Computed values

ThBiSb [I4/mmm]; r2SCAN; average volume per atom 31.3 Å^3/atom
CdSiAs2 (cadmium silicon arsenide) [P-42c]; HSE06; net magnetic moment μ 0.00 μB/atom
Sn3(BO3)2 [R-3c]; r²SCAN+rVV10; DOS effective mass of electrons mde 7.01 m0; m*e along the lightest axis 1.63 m0; m*e along the heaviest axis 2.65 m0; CB to CB+1 separation ΔE at the CBM k-point 0.00 eV; density of states effective mass of holes mdh 5.15 m0; lowest hole effective mass in any crystal direction 2.70 m0
RuAsP [P2/m]; r2SCAN; calculated bandgap energy 0.31 eV; vs expt.: RuAsP (phase not stated): optical gap 0.8 eV (298 K, approximate, sintered powder, diffuse reflectance)